Calculated properties

At the HSE06@PBE level, MoSSeTe$_{2}$W (P3m1, trigonal) (2/2 SL) shows a calculated band gap E$_{g}$ of 0.74 eV. According to HSE06, a two-dimensional (2D) nanosheet of BiScSe$_{2}$Te has a calculated band gap E$_{g}$ of 1.26 eV. At the PBEsol level, O$_{4}$TiV (Cmmm, orthorhombic) (1/1 SL) shows a calculated band gap E$_{g}$ of 0.00 eV. According to LDA, half-Heusler BiDyPt has a calculated band gap E$_{g}$ of 0.00 eV. According to HSE03, a two-dimensional (2D) nanosheet of SSb$_{2}$SeTe (double layer, interlayer rotation 180°, Te at the Sb top site) has a calculated band gap E$_{g}$ of 0.43 eV. According to HSE06@PBE, a sheet of GaSe (two layers, parallel, Se over Ga) has a calculated band gap E$_{g}$ of 2.23 eV. According to HSE06@PBE, GeC3 (P-4m2) has a calculated band gap E$_{g}$ of 2.27 eV. According to WC, Fe2PdNi (P4/mmm) has a calculated band gap E$_{g}$ of 0.00 eV. At the PBEsol level, HfReV (Imma, orthorhombic) shows a calculated band gap E$_{g}$ of 0.00 eV. At the PBE level, a two-dimensional (2D) nanosheet of NbSSe (two monolayers in the same orientation, selenium above sulfur) shows a calculated band gap E$_{g}$ of 0.00 eV. At the HSE06@PBE level, a sheet of WSe2 (two layers, parallel, Se over W) (remark: doubtful: the step to a band edge, which was taken from another method's bands, may not hold here) shows a calculated band gap E$_{g}$ of 1.87 eV. According to PBEsol, PS$_{2}$SbTa$_{2}$ (Cm, monoclinic) has a calculated band gap E$_{g}$ of 0.00 eV. According to HSE06, Al$_{2}$AsP (P3m1, trigonal) (1/1 SL) has a calculated band gap E$_{g}$ of 2.45 eV. At the PBEsol level, CdHgO2 (P4/nmm) (4 + 4 superlattice) shows a calculated band gap E$_{g}$ of 0.00 eV. At the PBEsol level, K2PtSeS (Pmmm) (1 + 1 superlattice) shows a calculated band gap E$_{g}$ of 0.95 eV. According to HSE06@PBE, As$_{2}$Ca$_{2}$OSr$_{2}$ (I4/mmm, tetragonal) (1/1 SL) has a calculated band gap E$_{g}$ of 2.13 eV.